First-principles data

- hexagonal La2O3 (P-3m1), F on O's site next to Ge on La's site, charge -1, spin 1/2, on the O site with 4 La at a mean 2.39 Å, about C1 symmetry, nucleus: La with 7 O at 2.34 to 3.10 Å, 3.72 Å from the atom with the most spin: DD-PBE0 on HSE06 geometries (remark: this charge is never the stable one; the isotropic part lacks core polarization) isotropic ¹³⁹La hyperfine coupling a 9.85 MHz, axial ¹³⁹La hyperfine coupling b (A∥ = a + 2b) 3.20 MHz